{"formula": "HgZn₇S₈", "sg": "P3m1", "xc": "Stillinger-Weber (force field)", "lowest zone-center optical phonon frequency (negative if imaginary) [cm^-1]": 25.78}
{"formula": "LuScO₄", "sg": "Cm", "xc": "SevenNet-0 (machine-learned potential)", "lowest zone-center optical phonon frequency (negative if imaginary) [cm^-1]": 123.2}
{"formula": "Zr₂AlC", "sg": "R3m", "xc": "SevenNet-0 (machine-learned potential)", "lowest zone-center optical phonon frequency (negative if imaginary) [cm^-1]": 119.3}
{"formula": "CaMgAgY", "sg": "F-43m", "case": "+2.4% [110] uniaxial strain", "xc": "PET-OMat-S (machine-learned potential)", "lowest zone-center optical phonon frequency (negative if imaginary) [cm^-1]": 59.97}
{"formula": "Ta₂Al", "sg": "I4/mmm", "xc": "HSE06", "lowest zone-center optical phonon frequency (negative if imaginary) [cm^-1]": 140.8}
{"formula": "Si₅C", "sg": "P3m1", "case": "6 GPa", "xc": "GFN1-xTB (tight binding)", "lowest zone-center optical phonon frequency (negative if imaginary) [cm^-1]": 84.17}
{"formula": "copper(I) nitride", "sg": "P6₃22", "xc": "MACE-MPA-0 (machine-learned potential)", "lowest zone-center optical phonon frequency (negative if imaginary) [cm^-1]": 78.43}
{"formula": "AlNO₄", "sg": "P2₁", "xc": "HSE06", "lowest zone-center optical phonon frequency (negative if imaginary) [cm^-1]": 70.87}